Formula	Space group	Theory	m_e* [m0]
GeCSi2O8	C2	PW91	0.69